Simulation summary

HISS run on monoclinic HfO₂, substitutional Si impurity at the Hf site adjacent to a substitutional Nb impurity at the Hf site, net spin 1 μB at charge +2 and 0 μB at charge +1 (remark: the same atoms are lower as another defect; the host also self-traps holes; such barriers missed their lab check, and real ones can be far lower) finished: classical hole-capture energy barrier from the crossing of the configuration-coordinate curves, initial charge +1 = 0.04 eV, Marcus hole-capture barrier, q = +1 = 0.05 eV
hybrid DFT (HSE06) run on 4H-SiC (P6₃mc, hexagonal), F interstitial defect adjacent to a substitutional Cl impurity at the C site, on the quasi-cubic site of C, net spin 0 μB at charge +2 and 1 μB at charge +1 (remark: such barriers missed their lab check, and real ones can be far lower) finished: classical hole-capture energy barrier from the crossing of the configuration-coordinate curves, initial charge +1 = 1.35 eV, Marcus hole-capture barrier, q = +1 = 1.62 eV
DD-r²SCAN run on alpha-Al₂O₃ (R3̄c, rhombohedral), substitutional Li impurity at the Al site, net spin 0 μB at charge 0 and 1 μB at charge -1 (remark: a lower electronic state was found; one vibration describes it poorly; such barriers missed their lab check, and real ones can be far lower) finished: classical hole-capture energy barrier from the crossing of the configuration-coordinate curves, initial charge -1 = 0.50 eV
HISS run on w-AlN, vacant N site adjacent to a substitutional Zn impurity at the Al site, net spin 1 μB at charge -1 and 0 μB at charge -2 (remark: such barriers missed their lab check, and real ones can be far lower) finished: E_b,n (classical, CC diagram, q = -1 before capture) = 0.03 eV, electron capture barrier from Marcus theory (initial charge state -1) = 0.03 eV
DFT (r2SCAN) run on quartz (SiO₂) (P3₂21, trigonal), vacant O site adjacent to a substitutional Mg impurity at the Si site, net spin 1 μB at charge -1 and 0 μB at charge -2, in a metastable form at charge -2 (remark: such barriers missed their lab check, and real ones can be far lower) finished: E_b,n (classical, CC diagram, q = -1 before capture) = 0.01 eV, electron capture barrier from Marcus theory (initial charge state -1) = 0.03 eV, Marcus hole-capture barrier, q = -2 = 1.16 eV
DD-r²SCAN run on rutile TiO₂, vacant Ti site, net spin 1 μB at charge -1 and 0 μB at charge -2, in a metastable form at charge -2 (remark: one charge is never the lowest (negative U); depends on the cell's size; such barriers missed their lab check, and real ones can be far lower) finished: E_b,n (classical, CC diagram, q = -1 before capture) = 0.02 eV, electron capture barrier from Marcus theory (initial charge state -1) = 0.01 eV
hybrid DFT (HSE06) run on ordered Hf₀.₅Zr₀.₅O₂ (Pc, monoclinic), vacant O site adjacent to a substitutional Si impurity at the Hf site, on the O site with 2 Hf + 1 Zr neighbours at a mean 2.11 Å, net spin 0 μB at charge 0 and 1 μB at charge -1, in a metastable form at charge 0 (remark: one vibration describes it poorly; such barriers missed their lab check, and real ones can be far lower) finished: E_b,n (classical, CC diagram, q = 0 before capture) = 0.00 eV, electron capture barrier from Marcus theory (initial charge state 0) = 0.00 eV
hybrid DFT (HSE06) run on wurtzite GaN, vacant Ga site adjacent to a substitutional Al impurity at the Ga site, net spin 2 μB at charge +1 and 3 μB at charge 0, in a metastable form at charge +1 (remark: may be a broken-symmetry spin state; the spin is unsure; the carrier changes its orbital on the way; such barriers missed their lab check, and real ones can be far lower) finished: classical hole-capture energy barrier from the crossing of the configuration-coordinate curves, initial charge 0 = 0.02 eV, Marcus hole-capture barrier, q = 0 = 0.05 eV
hybrid DFT (HSE06) run on Si-I, interstitial Si adjacent to substitutional Ge, net spin 1 μB at charge +1 and 0 μB at charge 0, in a metastable form at charge 0 (remark: one charge is never the lowest (negative U); it has rearranged away from the named sites; the carrier changes its orbital on the way; one vibration describes it poorly; from an extrapolated curve; such barriers missed their lab check, and real ones can be far lower) finished: E_b,n (classical, CC diagram, q = +1 before capture) = 0.14 eV, classical hole-capture energy barrier from the crossing of the configuration-coordinate curves, initial charge 0 = 0.01 eV
DD-r²SCAN run on A-La₂O₃, substitutional Co impurity at the La site, net spin 6 μB at charge +2 and 5 μB at charge +1 (remark: the same atoms are lower as another defect; the spin is unsure; the host also self-traps holes; from an extrapolated curve; such barriers missed their lab check, and real ones can be far lower) finished: classical hole-capture energy barrier from the crossing of the configuration-coordinate curves, initial charge +1 = 0.00 eV
DD-r²SCAN run on β-Si₃N₄, H interstitial defect adjacent to a Si-on-N antisite, on the N site with 3 Si neighbours at a mean 1.74 Å, net spin 1 μB at charge -1 and 0 μB at charge -2, in a metastable form at charge -2 (remark: one charge is never the lowest (negative U); the pair isn't bound at some charges; such barriers missed their lab check, and real ones can be far lower) finished: E_b,n (classical, CC diagram, q = -1 before capture) = 0.13 eV, electron capture barrier from Marcus theory (initial charge state -1) = 0.11 eV
HISS run on MgO (Fm3̄m, cubic), substitutional Ge impurity at the Mg site, net spin 0 μB at charge +2 and 1 μB at charge +1 (remark: one charge is never the lowest (negative U); from an extrapolated curve; such barriers missed their lab check, and real ones can be far lower) finished: E_b,n (classical, CC diagram, q = +2 before capture) = 0.01 eV, electron capture barrier from Marcus theory (initial charge state +2) = 0.00 eV, Marcus hole-capture barrier, q = +1 = 1.06 eV
DD-r²SCAN run on beta-Ga₂O₃, H interstitial defect adjacent to a vacant Ga site, on the Ga site with 4 O neighbours at a mean 1.84 Å, net spin 1 μB at charge -1 and 0 μB at charge -2, in a metastable form at charge -1 (remark: such barriers missed their lab check, and real ones can be far lower) finished: E_b,n (classical, CC diagram, q = -1 before capture) = 0.52 eV, electron capture barrier from Marcus theory (initial charge state -1) = 0.58 eV